Calculated properties

When Sr₂MgCrO₆ (space group I4/m) is calculated with r²SCAN (remark: doubtful), the static dielectric constant κ is 46.5.
When CdZn₅SSe₅ (space group Pm) (fixed MgZn₅SSe₅ cell) is calculated with GGA-PBEsol (remark: doubtful), the static dielectric constant κ is 10.2.
We ran r²SCAN+D3(BJ)-ATM on In3AlP3As (space group Amm2) (+1.2% biaxial strain in the (010) plane) (remark: doubtful) and found that its static dielectric constant κ is 12.2.
We ran r²SCAN on MgCd2HgS4 (space group I-42m) (-1% biaxial strain in the (001) plane) and found that its static dielectric constant κ is 10.1.